We ran r2SCAN+rVV10 on PbCd₂Te₄ (space group I4̄2m) and found that its theoretical density is 6.33 g/cm³, its energy relative to competing phases is 156 meV/atom, its atomisation energy per atom is 2.53 eV/atom and its DOS at the Fermi level is 0.20 per eV per atom. We ran r2SCAN+U on cobalt rhodite (space group Fd3̄m) and found that its theoretical density is 7.04 g/cm³ and its energy relative to competing phases is -44 meV/atom. We ran r2SCAN meta-GGA on TaAsO₄ (space group Pca2₁) and found that its theoretical density is 5.99 g/cm³ and its atomisation energy per atom is 5.95 eV/atom. When AuScS₂ (space group R3̄m) is calculated with r2SCAN+rVV10, the theoretical density is 5.68 g/cm³ and the atomisation energy per atom is 4.89 eV/atom. When Cs₇AuSn₈I₈O₄₈ (space group C2) is calculated with r2SCAN meta-GGA, the theoretical density is 4.88 g/cm³, the energy relative to competing phases is 69 meV/atom and the atomisation energy per atom is 3.58 eV/atom. When Sc₉Pt₁₀ (space group I4/m) is calculated with r2SCAN meta-GGA, the theoretical density is 11.22 g/cm³, the energy relative to competing phases is 59 meV/atom, the atomisation energy per atom is 6.14 eV/atom and the DOS at the Fermi level is 0.61 per eV per atom. We ran HSEsol on La₂SnO (space group C2/c) and found that its theoretical density is 6.25 g/cm³ and its energy relative to competing phases is 120 meV/atom. When Sr2Bi2HfTa2O12 (space group Pc) is calculated with r2SCAN+rVV10, the theoretical density is 8.51 g/cm³, the energy relative to competing phases is 8 meV/atom and the atomisation energy per atom is 6.43 eV/atom. When RbNaY₂O₄ (space group P6̄m2) is calculated with r2SCAN meta-GGA, the theoretical density is 4.69 g/cm³ and the atomisation energy per atom is 5.66 eV/atom. We ran r2SCAN meta-GGA on Zr4Te8F (space group P3m1) and found that its theoretical density is 5.85 g/cm³, its atomisation energy per atom is 4.36 eV/atom and its DOS at the Fermi level is 0.333 per eV per atom. We ran r2SCAN meta-GGA on Bi₁₅CuTi₁₅MoO₅₆ (space group P1) and found that its theoretical density is 7.19 g/cm³, its energy relative to competing phases is 22 meV/atom and its atomisation energy per atom is 5.47 eV/atom. When Mo₂GaB₂ (space group Pmmn) is calculated with DFT (PBEsol), the theoretical density is 8.60 g/cm³, the energy relative to competing phases is 21 meV/atom and the DOS at the Fermi level is 0.25 per eV per atom.